Simulation summary

3C-SiC in F4̄3m, boron atom occupying a silicon lattice site adjacent to a boron atom occupying a silicon lattice site, polytype 3C, total charge Q = 0, local symmetry Cs; HSE06 at r2SCAN's lattice; minimum B-C bond distance at the defect site 1.591 Å; mean B–C distance over 3 neighbors of the defect B with the longer nearest-C distance 1.636 Å